compound	space group	method	mean free path of electrons at 300 K in r2SCAN [nm]
In6GaSnO12	R-3	phonons alone in r²SCAN, at 300 K	39.6
ZrTi3B8	P6/mmm	phonons alone in r²SCAN, at 300 K	38.1